First-principles data

With r2SCAN, we obtain for a Zn atom (bonded to 5 O; 3.52 Å from the defect) at interstitial H (charge -1; as a hydroxyl; nearest metals Ga at 2.4 Å, Ga at 2.5 Å, Zn at 2.5 Å, Ga at 2.6 Å and In at 2.7 Å) in a-InGaZnO4 obtained at a quenching rate of 3 K ps⁻¹ (remark: not checked against measurements; a learned potential made the glass; metals trap two of the electrons, and in HSE06 such forms are almost never as stable as charge +1; includes a lasting rearrangement of the glass; without the cell's charged background, about 0.2 eV higher per unit of positive charge; with the core hole its sign may differ) an initial-state contribution to the Zn 1s binding energy shift from the average over Zn atoms in the defect-free film of -0.01 eV and an initial-state zinc 1s core-electron binding energy minus that of the same atom without the defect of -0.19 eV.